DFT results

crystal & symmetry & system & theory & result \\
\hline
Cr$_2$TiS$_4$ & C2/m & (100) slab, Cr termination above 2 S & r2SCAN meta-GGA & outward shift δz of outer Cr atoms with respect to mid-slab -2.52 Å \\
Sc$_8$C$_4$N & R-3m & (0001) slab, half a plane of N termination above 3 Sc & r2SCAN meta-GGA & outward shift δz of outer N atoms with respect to mid-slab -0.49 Å \\
GdRhIn$_2$ & Cmcm & (010) slab, Gd termination above 2 In & r2SCAN meta-GGA & outward shift δz of outer Gd atoms with respect to mid-slab -0.27 Å \\
PrPt & Cmcm & (110) surface, ending in Pt over Pr & r2SCAN meta-GGA & outward shift δz of outer Pt atoms with respect to mid-slab -0.28 Å \\